Task: estimate the GGA-PBEsol result for the (100) surface of Ru2PSb (Pmn21) (7.9 Å film).
Answer: E_vac − EF 4.8 eV

Task: estimate the GGA-PBEsol result for a (311)-oriented surface of cubic AuGe2 (Fm-3m) (7.5 Å slab).
Answer: E_vac − EF 4.6 eV

Q: What does GGA-PBEsol give for a (11-20)-oriented surface of AlB2-type TaB2 (P6/mmm) (9.3 Å slab)?
A: The E_vac − EF is 4.8 eV.
Experimentally, TaB2 (P6/mmm) has a work function of 4.09 eV (298 K).

Task: estimate the GGA-PBEsol result for a (11-20)-oriented surface of hexagonal Cu2ScN2I (P-6m2) (8.1 Å slab).
Answer: E_vac − EF 4.4 eV